Simulation summary

GGA-PBEsol predicts that rhombohedral Pd$_{5}$Sn (10$\bar{1}$0) (R32) (5.5 Å thick layer) has a density of states within about 0.2 eV of the Fermi energy of 1.240 states/eV per atom. GGA-PBEsol predicts that Zr₂Pt₂AlBi (I4̄2d, tetragonal) has a heat of formation of -0.91 eV per atom. In experiments on undoped SiSe2 (phase not stated), the band gap is 2.4 eV. DD-r²SCANH predicts that a Li dopant on a Si site (Li$_{\mathrm{Si}}$) in orthorhombic silicon diselenide (1 out of 12) has a computed largest spacing between adjacent energy levels near the Fermi level of 1.746 eV, a computed HOMO-LUMO gap of 0.844 eV, a total magnetic moment per cell of 3 μB and a largest local magnetic moment (spin contribution) of 0.453 μB. v2-sregTM predicts that a neutral vacancy on the Y sublattice (V$_{\mathrm{Y}}$) in tetragonal Y$_{2}$Ir$_{3}$PtSi$_{4}$ (P$\bar{4}$m2) (supercell size: 30 atoms) has a density of states within about 0.4 eV of the Fermi energy of 0.488 states/eV per atom. r²SCAN predicts that a neutral Sr vacancy in SrCo2Ga3 (Cmcm) (24-atom cell) has a density of states within about 0.4 eV of the Fermi energy of 0.669 states/eV per atom. MACE-MPA-0 (machine-learned potential) predicts that a Re dopant on a W site (Re$_{\mathrm{W}}$) in tetragonal TiNbWAl$_{5}$ (P4/mmm) (1 out of 4) has a substitution energy of -0.04 eV. r²SCAN predicts that a neutral Zn vacancy (site 7 of 7) in HgZn7Se8 (Pm) (32-atom cell) has an average outward displacement of the defect's nearest neighbors of -0.085 angstrom and a maximum change in position of a host atom of 0.154 angstrom. MS0 predicts that a neutral Nb vacancy in NbPtGe (P-6m2) (36-atom cell, from the pure elements) (remark: doubtful: it includes the strain energy of another functional's geometry) has a formation energy of 0.71 eV. PET-OMat-S (machine-learned potential) predicts that tetragonal Ir$_{4}$CuGa$_{3}$ (100) (I4/mmm) (4.2 Å thick layer) has an E$_{surf}$ of 1.69 J/m². WC predicts that orthorhombic MgCdS$_{2}$ (010) (Pmmn) (7.9 Å thick layer) (remark: doubtful: it includes the strain energy of another functional's geometry) has an E$_{surf}$ of 0.54 J/m². optB88-vdW predicts that Sb substituting for Ge in Ni5SnGe (P4/mmm) (1 in 4) (remark: doubtful: the average over energy may be far from the value at the Fermi level itself, and can even change the other way) has a density of states within about 0.4 eV of the Fermi energy of 0.468 states/eV per atom. AM05 predicts that hexagonal MgLu$_{2}$B$_{6}$ (P6/mmm) has a density of states within about 0.4 eV of the Fermi energy of 0.264 states/eV per atom. GGA-PBEsol gives monoclinic RbCaVI$_{2}$Cl$_{4}$ (C2) a heat of formation of -1.64 eV per atom. GGA-PBEsol predicts that the (10-10) surface of CoCuSn6 (R-3) (7.0 Å film) has an E$_{vac}$ − E$_{F}$ of 4.17 eV. r²SCAN-L predicts that Rh substituting for Ir in Ir2CuZn5 (I4/mmm) (1 in 8) has a density of states within about 0.4 eV of the Fermi energy of 0.339 states/eV per atom. GGA-PBEsol predicts that rhombohedral BaLaTe$_{2}$ (R$\bar{3}$m) (remark: doubtful) has a density of states within about 0.4 eV of the Fermi energy of 0.478 states/eV per atom. r²SCAN predicts that the (100) surface of CaZn2GaAl (Imm2) (12.2 Å film) (remark: doubtful) has a density of states within about 0.2 eV of the Fermi energy of 0.392 states/eV per atom. GGA-PBEsol predicts that an In dopant on a Si site (In$_{\mathrm{Si}}$) in monoclinic gadolinium pyrosilicate (Gd$_{2}$Si$_{2}$O$_{7}$) (C2/m) (1 out of 6) has a computed largest spacing between adjacent energy levels near the Fermi level of 3.305 eV and a computed HOMO-LUMO gap of 0.000 eV. GGA-PBEsol gives a Cd dopant on an Al site (Cd$_{\mathrm{Al}}$) (next to 6 Al, 3 Co, 2 Rh and 3 Ru) in trigonal RuRhCoAl$_{3}$ (P3m1) (1 out of 18) a density of states within about 0.4 eV of the Fermi energy of 0.388 states/eV per atom. GGA-PBEsol predicts that MgRh2 (Fd-3m) has an incompressibility of 169 GPa. GGA-PBEsol predicts that a (001) film of La$_{3}$Ga$_{2}$Ge$_{4}$ (≈8-Å-thick layer with the outermost Ga substituted by In, indices in the ordered crystal's lattice basis) has a density of states within about 0.2 eV of the Fermi energy of 0.499 states/eV per atom. SOGGA predicts that tetragonal RaMnSbF (P4/nmm) (remark: not the ground state) has a net spin moment of 0.95 μ_B/atom. HSE gives trigonal MgZn$_{2}$SSe$_{2}$ (11$\bar{2}$0) (P3m1) (8.0 Å thick layer) a mean nearest-neighbour distance of 2.380 angstrom, a film thickness (nucleus to nucleus) of 6.692 angstrom and a shortest interatomic contact of 2.285 angstrom. r²SCAN gives orthorhombic Cd$_{4}$HgS$_{4}$Te (100) (Imm2) (8.5 Å thick layer) an E$_{surf}$ of 0.34 J/m².